Simulation summary

Compound	System	Method	Remark	Result
clean Mo(110) surface	reaction Ru(tmm)(CO)3 → Ru(tmm)(CO)2* + CO* (Ru(tmm)(CO)3 = tricarbonyl(trimethylenemethane)ruthenium) at a full inhibitor layer of acetylacetone (enol) (bound by Hacac → C5H7O2* + ½ H2; 3.3 per nm²), 1.54 nm² cell, gas at 10 Pa	transition-state theory on r2SCAN+rVV10	not checked against measurements; a higher saddle may lie on the way; an unconfirmed saddle; with estimated vibrations	Arrhenius activation energy of the reaction from the adsorbed state at 250 °C 2.66 eV; log10 of the forward prefactor in s⁻¹ at 250 °C, with the adsorbed state as the initial state 10.8; decadic logarithm of the rate coefficient in s⁻¹ for reaction out of the adsorbed state at 250 °C -14.8; log10 of the backward rate constant (s⁻¹) at 250 °C -7.5; log10 of the probability of reaction per gas-surface collision at 250 °C -28.2
a-Si3N4 with 4.3 NH2/nm² and 4.3 NH/nm²	reaction [C2H3O2]* + HfCp2Cl2 → Cl* + [C2H3O2]Hf(C5H5)2Cl (HfCp2Cl2 = dichlorobis(cyclopentadienyl)hafnium) at a full inhibitor layer of acetic acid (bound by AcOH + NH2* → C2H3O2* + NH3; 4.3 per nm²), 1.16 nm² cell, gas at 10 Pa	transition-state theory on r2SCAN+rVV10	not checked against measurements; from a constrained structure, not a true saddle; its edge-sharing tetrahedra may be unusually reactive; one patch of a glass that a learned potential made; the slab has a lower form; with estimated vibrations	Arrhenius activation energy of the reaction from the adsorbed state at 250 °C 2.50 eV; log10 of the forward prefactor in s⁻¹ at 250 °C, with the adsorbed state as the initial state 11.3; decadic logarithm of the rate coefficient in s⁻¹ for reaction out of the adsorbed state at 250 °C -12.7; log10 of the probability of reaction per gas-surface collision at 250 °C -22.6
clean Cu(111) surface	reaction HfCp(NMe2)3 → C11H22HfN3* + H* (by C-H scission; HfCp(NMe2)3 = (cyclopentadienyl)tris(dimethylamido)hafnium) at a full inhibitor layer of pyridine (bound by pyridine → C5H4N* + ½ H2; 4.7 per nm²), less one molecule per cell,, 1.48 nm² cell, gas at 10 Pa	transition-state theory on optB88-vdW//r2SCAN+rVV10	not checked against measurements; with estimated vibrations	Arrhenius activation energy of the reaction from the adsorbed state at 250 °C 1.50 eV; decadic logarithm of the rate coefficient in s⁻¹ for reaction out of the adsorbed state at 250 °C -1.7; log10 of the probability of reaction per gas-surface collision at 250 °C -11.2
hydroxylated monoclinic ZrO2(-111), with 4.5 bridging OH per nm²	reaction O-H* + Zr(NMe2)4 → O-Zr(NMe2)3* + HNMe2 (Zr(NMe2)4 = tetrakis(dimethylamido)zirconium) at a full inhibitor layer of acetic acid (bound by AcOH + OH* → C2H3O2* + H2O; 4.5 per nm²), less one molecule per cell,, 1.33 nm² cell, gas at 10 Pa	transition-state theory on ωB97M-V//r2SCAN+rVV10	not checked against measurements; an unconfirmed saddle; with estimated vibrations	Arrhenius activation energy of the reaction from the adsorbed state at 250 °C 0.07 eV; decadic logarithm of the rate coefficient in s⁻¹ for reaction out of the adsorbed state at 250 °C 12.4; log10 of the backward rate constant (s⁻¹) at 250 °C 8.8; log10 of the probability of reaction per gas-surface collision at 250 °C 0.0